Computed values

Hf$_{4}$Se$_{3}$S$_{5}$ [Cm], freestanding sheet, 1L nanosheet / r²SCAN+rVV10 / electron affinity χ: 5.2 eV